DFT results

Calculations on HfCl4 adsorbed on a full inhibitor layer of methanesulfonic acid (bound by MeSO3H + NH2* → CH3SO3* + NH3; 3.4 per nm²) on a-Si3N4 with 4.3 NH2/nm² and 4.3 NH/nm² (1.16 nm² cell, gas at 10 Pa) with transition-state theory on rev-vdW-DF2//r2SCAN+rVV10 (remark: not checked against measurements; one patch of a glass that a learned potential made; the slab has a lower form; with estimated vibrations) yield a log10 θ_mol,eq (fractional, non-reactive) at 250 °C of -2.8.